Simulation summary

## CaPt3Si (space group I4mm, #107), (1 0 0) surface plane, thickness t = 4.0 Å
r²SCAN+SOC results
work function: 4.20 eV